{"formula": "FeIr4", "sg": "I4/m", "xc": "r2SCAN meta-GGA", "mean E_vac for a set of vacancies [eV]": 1.96}